When RbAsH (P-1) is calculated with GGA-PBEsol (remark: doubtful: it relaxed to a cell whose proportions differ from the given one's by over 8%), the cell volume per atom is 25 Å³ per atom.